compound; space group; system; functional; remark; result
Ti2NbCo2Al3; Pmm2; -1.2% uniaxial strain along [100]; DFT-PBE; -; "cell length a 3.981 Å; b 4.044 Å; length of lattice vector c 7.256 Å; D_calc 5.508 g cm⁻³; mean nearest-neighbour distance 2.589 Å; shortest Nb–neighbor distance in the first coordination shell 2.592 Å"
cadmium manganese sulfide CdMnS2; P-3m1, #164; -; DFT-PBE; not the ground state; electron effective mass m* 0.84 m_0